| Compound | System | Functional | Length of the new Zn-As bond in the product [Å] | Length of the new C-As bond in the product [Å] |
|---|---|---|---|---|
| (2×2) reconstruction of clean GaAs(111)B | reaction Zn(CH3)2(g) → ZnCH3* + CH3* (dissociative adsorption) at two atoms of one trimer (bare As and bare As), 1.66 nm² surface cell | r²SCAN+rVV10 | 2.44 | 1.97 |